Calculated properties

compound & space group & system & theory & remark & result \\
\hline
a single Ru adatom on two layers of pseudomorphic Ru on Rh(111) & - & - & RPBE & not checked against measurements; the added element's arrangement is assumed & adatom migration barrier for hopping in the most favourable direction 0.561 eV \\
the gas-phase dissociative electron attachment e⁻ + MoO2Cl2(AsH3) → MoO2Cl2⁻ + AsH3 & - & - & PBE0-D3(BJ)//ωB97X-D3(BJ) & not checked against measurements & thermodynamic energy threshold E_thr at 0 K -2.50 eV \\
near-interfacial V_O defect with one H atom added, a-HfO₂ on a-In₃GaZn₂O₈ & - & 0.5 Å from interface 1 on the amorphous In₃GaZn₂O₈ side & HSE06 & one site in one model; a lower structure may be missing; the passivant doesn't stay bonded at the defect; not checked against measurements & dissociation energy for release of a free H atom, defect charge q = +2 in both initial and final states 2.44 eV; detachment energy of hydrogen as a free atom when the Fermi level lies at the valence band edge of amorphous In₃GaZn₂O₈ 4.68 eV; energy required to remove the H atom to a free atom, with the Fermi level at midgap of amorphous In₃GaZn₂O₈ 3.55 eV \\
gas-phase dissociative ionization e⁻ + i-C3F7OCH3 → i-C3F7 + OCH3⁺ (rearranged) + 2 e⁻ & - & parent molecule: heptafluoroisopropyl methyl ether & B2GP-PLYP-D3(BJ)//ωB97X-D3(BJ) & this method's mean absolute error is over its lab check's limit & thermodynamic energy threshold E_thr at 0 K 11.02 eV \\
amorphous InGaZnO4 of low density (5.53 g/cm³) & - & In atom (with a share of the trapped electrons; neighbours O at 2.07, 2.21, 2.29 and 2.32 Å; nearest metal Zn at 2.80 Å; 1.55 Å from the defect) at an O vacancy (charge 0; the missing O was bonded to 2 In and 2 Zn; nearest metals In at 1.6 Å, In at 1.9 Å, Zn at 2.4 Å, Zn at 3.1 Å and Ga at 3.6 Å) & r²SCAN & a learned potential made the glass & increase in s-electron count within the atomic sphere relative to the same atom without the defect 0.13 \\
a-HfO₂ with an OH site density of 6.7 sites/nm² & - & reaction [C6H13S]* + Hf(NMe2)4 → NMe2* + [C6H13S]Hf(NMe2)3 (Hf(NMe2)4 = tetrakis(dimethylamido)hafnium) at a full inhibitor layer of hexanethiol (bound by HexSH + OH* → C6H13S* + H2O; 4.2 per nm²), cell footprint 1.19 nm² & ωB97M-V//r2SCAN+rVV10 & not checked against measurements; one patch of a glass that a learned potential made; the separated products may be too high & reaction energy from the separated reactants to the separated products 2.19 eV \\
α-Si3N4 & P31c & Au on Si's site, on the 6c site with 4 N neighbours at a mean 1.74 Å & r2SCAN with HSE06 band edges & a charge may not be stable; the carriers may be the host's own & upper limit of the stable charge-state range 2 e \\
disilicon dinitride oxide & Cmc2₁, orthorhombic & N–H complex (N(O)–Hᵢ), charge +1, spin 1/2, about Cs symmetry, nucleus: N with 3 Si at 1.70 to 1.74 Å, 2.7 Å from the atom with the most spin, mean of 2 alike & r2SCAN on HSE06 geometries & - & ¹⁴N NQCC -1.15 MHz; spin density integrated over the atom's Voronoi cell 0.137 electrons \\
unsupported (100) slab of rutile SnO₂ (space group P42/mnm) containing 5 cation layers & - & clean slab & r2SCAN on r2SCAN+rVV10 geometries & not checked against measurements & specific surface energy (mean of both faces) 1.45 J m-2; energy relative to bulk rutile (P42/mnm) 551.7 meV per cation; vacuum-level difference ΔE_vac between the two sides (absolute value) 0.00 eV \\
*SiHF₃ → *SiF₃ + *H over Ir(211) & - & - & r2SCAN+rVV10//rev-vdW-DF2 & not checked against measurements & Δ_rE for separately adsorbed species -2.12 eV \\
clean tungsten (110) surface & - & ordered monolayer of the phosphonic acid C2H7O3P (R-PO(OH)2 → RPO3H* + ½ H2, R = ethyl) & rev-vdW-DF2 & this kind of calculation missed its lab check & packing density with the lowest energy per molecule among 3.54, 4.04 and 4.72 4.72 molecules/nm² \\
cubic boron nitride & - & O–vacancy complex (ON–VN), charge 0, atom: N with 4 B at 1.51 to 1.56 Å, 4.7 Å from the defect & HSE06 ΔSCF on r2SCAN geometries & such values missed their lab check & N 1s core-level binding energy shift from the defect-free crystal -0.47 eV \\
GeS₂ glass & - & reaction S-S + HF → S-F + H-S of one molecule with one S-S bond, at one 2.05 Å bond picked as typical, with the attacked S bonded to 1 S and 1 Ge, and the leaving S to 2 S at an angle of 107° to the bond & rev-vdW-DF2 on r2SCAN+rVV10 geometries & not checked against measurements; a learned potential made the glass & pre-reaction complex (PRC) formation energy from the free gas molecule and the empty glass host -0.32 eV \\
interstitially incorporated Cu in amorphous Ru₇₀Ta₃₀ & - & initially placed in the largest voids and relaxed, averaged over sites & RPBE on r2SCAN geometries & the same calculation in r2SCAN missed its lab check; a learned potential made the glass; single hops understate the barrier to diffusion & migration barrier of the lowest-energy single hop, relative to its starting site 1.30 eV \\
amorphous In-Zn mixed oxide with a molar In-to-Zn ratio of 1:1 & - & interstitial H (charge 0; as H on metal; nearest metals Zn at 1.7 Å, In at 2.2 Å, Zn at 2.3 Å, In at 2.6 Å and Zn at 2.9 Å) & r²SCAN & not checked against measurements; a learned potential made the glass; the structure isn't a minimum in HSE06; this form is never the stable one in HSE06 & rms width of the whole ESR spectrum from In, Ga and H hyperfine coupling 22.5 mT; standard deviation σ of the entire In, Ga and H hyperfine pattern in ESR after removing the nucleus with the largest contribution 15.6 mT; spin participation ratio (as a fraction of a cell of about 160 atoms) 0.054 \\
decomposition of chemisorbed or physisorbed CH₃C(CH₂)CH₂ to surface-bound CH₃C(CH)CH₂ and H on N/Ti-terminated TiN(100) & - & - & r2SCAN+rVV10//rev-vdW-DF2 & not checked against measurements & Δ_rE for separately adsorbed species 1.64 eV \\
the Σ19 (331)[1-10] symmetric tilt grain boundary in fcc Au & - & - & r²SCAN & not checked against measurements & ideal work of separation 1.68 J m-2 \\
Si₂H₆* → 2 SiH₃* on N(CH₃)₂-precovered Mo(110) (4.5 N(CH₃)₂/nm²) & - & 1.12 nm² of surface per periodic cell & r2SCAN+rVV10//rev-vdW-DF2 & the same calculation in rev-vdW-DF2 missed its lab check on clean surfaces' barriers; it may split as it lands; only an estimate, as no saddle converged & E_a from the adsorbed reactant 0.70 eV \\
layered hexagonal GaN alloyed with Sb (4.17% of the cation sublattice), flat layers imposed & - & 0 GPa, Ga₄₆Sb₂N₄₈ quasirandom supercell, single configuration & HSE06 on r2SCAN+rVV10 geometries & this method missed its lab check & theoretical energy band gap (counting any defect levels) 1.22 eV \\
the gas-phase dissociative ionization e⁻ + InF(OH) → InF + OH⁺ + 2 e⁻ & - & - & r2SCAN-D4//ωB97X-D3(BJ) & not checked against measurements & thermodynamic energy threshold E_thr at 0 K 14.63 eV \\
corundum (alumina) & - & substitutional F impurity at the O site (FO), charge -1, atom: O with 3 Al at 1.81 to 1.85 Å and 1 F at 2.23 Å, 2.2 Å from the defect & r²SCAN & - & O Bader charge q (ground state) -1.65 e; change in O Bader charge relative to the perfect crystal 0.02 e \\
aluminum–chlorine neutral-atom pair in isolation & - & lowest-lying state found, taken as positive with the positive pole at Cl & scalar-relativistic r2SCAN & - & dipole moment μ at an interatomic distance of 1.5 Å 2.01 D; dipole moment μ at an interatomic distance of 1.6 Å 1.65 D; dipole moment μ at an interatomic distance of 1.8 Å 0.69 D \\
dissociative attachment process e + MnCl(CO)₂ → Cl + Mn(CO)₂⁻ in the gas phase & - & - & B2GP-PLYP-D3(BJ)//ωB97X-D3(BJ) & not checked against measurements; spin-contaminated; a ground state's spin is unsure & thermodynamic energy threshold E_thr at 0 K 3.60 eV \\
Sn-site vacancy in a freestanding two-dimensional SnO monolayer & - & - & HSE06 & such sites, shapes and spins missed their lab check & total spin magnetization for charge state +2 0.0 Bohr magnetons; total spin magnetization for charge state +1 1 Bohr magnetons; total spin magnetization for charge state 0 0.0 Bohr magnetons; total spin magnetization for charge state -1 1 Bohr magnetons; total spin magnetization for charge state -2 0.0 Bohr magnetons \\
gas-phase ion-pair dissociation e⁻ + CuBr₂ → CuBr⁺ + Br⁻ + e⁻ & - & - & B2GP-PLYP-D3(BJ)//ωB97X-D3(BJ) & not checked against measurements; the double hybrid and the other functionals disagree & thermodynamic energy threshold E_thr at 0 K 7.62 eV \\
bare (101̄0) face of AlN & - & surface Al atom (bonded to 3 N, and to C of the adsorbate; 0.2 Å above the adsorbate-free surface's top heavy atom) beside reacted SiMe3(NMe2) (split into C4H12NSi (on Al and N) and CH3 (on Al)), surface coverage 1.08 nm⁻² & r2SCAN ΔSCF on r2SCAN+rVV10 geometries & its lab check passed, but had no case like this; other products may be lower & XPS chemical shift of Al 2p3/2 from the substrate component 0.44 eV; initial-state component of the Al 2p3/2 binding energy shift with respect to the substrate line 0.30 eV; Al 2p3/2 XPS shift due to final-state effects, measured from the substrate's own peak 0.14 eV \\
amorphous In-Zn mixed oxide with a molar In-to-Zn ratio of 1:2 & - & In atom (with a share of the trapped electrons; neighbours O at 2.20, 2.21 and 2.23 Å; H at 2.44 Å; nearest metal In at 2.96 Å; 1.91 Å from the defect) at an O vacancy holding one H (charge -1; as H on metal; the missing O was bonded to 4 In; nearest metals In at 1.9 Å, In at 2.2 Å, In at 2.3 Å, In at 2.7 Å and Zn at 2.9 Å) & r2SCAN ΔSCF & not checked against measurements; a learned potential made the glass; it may ionize in a larger cell; metals trap two of the electrons, and in HSE06 such forms are almost never as stable as charge +1; without the cell's charged background, about 0.2 eV higher per unit of positive charge & In 3d core-level binding energy shift relative to the In average in the defect-free film -0.37 eV \\
the Σ17 (530)[001] symmetric tilt grain boundary in CsCl-type NiAl & - & - & r²SCAN & not checked against measurements & ideal work of separation 3.06 J m-2 \\
protolysis reaction MoF₆(g) + (CH₃)₃CNH₂(g) → Mo((CH₃)₃CNH)F₅(g) + HF(g) & - & - & transition-state theory with Eckart tunneling on PBE0-D3(BJ)//ωB97X-D3(BJ) & the same calculation in ωB97M-V missed its lab check on rates & log10 of the high-pressure-limit rate constant (cm³ molecule⁻¹ s⁻¹) at 100 °C -23.9; log10 of the high-pressure-limit rate constant (cm³ molecule⁻¹ s⁻¹) at 200 °C -22.1; log10 of the high-pressure-limit rate constant (cm³ molecule⁻¹ s⁻¹) at 300 °C -20.8; log10 of the high-pressure-limit rate constant (cm³ molecule⁻¹ s⁻¹) at 400 °C -20.0 \\
threefold-coordinated Si atom (O_3≡Si•) near the interface of SiO₂ on Si(001) (model 4) & - & 3.3 Å into the amorphous SiO2 from interface 1, total charge 0, reaction: Si• + H2 → Si-H + H & RPBE & one path at one site in one model; the products have a lower arrangement; the same calculation in HSE06 missed its lab check & E_FS relative to neutral DB + H₂(g) 0.75 eV \\
HfSiO4 & I41/amd & vacancy of O, charge -3, spin 1/2, about Cs symmetry, nucleus: O with 1 Si at 1.78 Å and 2 Hf at 2.05 to 2.17 Å, 3.79 Å from the atom with the most spin, mean of 2 alike & HSE06 & the state is in doubt & a_iso(¹⁷O) -21.8 MHz; ¹⁷O anisotropic hfi parameter (A∥ − a)/2 -1.58 MHz; e²qQ/h for ¹⁷O 2.53 MHz; asymmetry parameter of the electric-field-gradient (EFG) tensor 0.79; spin density integrated over the atom's Voronoi cell 0.015 electrons; s-orbital spin population in the atom's PAW sphere 0.002 electrons \\
reaction Co(Me-amd)* → Co(CH3NC(CH2)NCH3)* + H* on Si-terminated CoSi2(111) & - & Me-amd: N,N'-dimethylacetamidinate & RPBE//rev-vdW-DF2 & - & E_a from the adsorbed reactant 2.24 eV \\